First-principles data

the reaction SiClOCH(CH2N(CH3)2)(CH3)* → SiOCH(CH2N(CH3)2)(CH3)* + Cl* on Ni/Si-terminated NiSi(010) (axes b < a < c); rev-vdW-DF2 (remark: the surface itself rearranges); r(Si···Cl) of the scissile bond in the transition structure 3.25 angstrom; magnitude of the imaginary frequency at the transition state in the rigid-slab approximation 22 cm-1; Bader charge on the adsorbate in the transition state (net) -0.21 e; zero-point vibrational energy correction to the forward reaction barrier -0.01 eV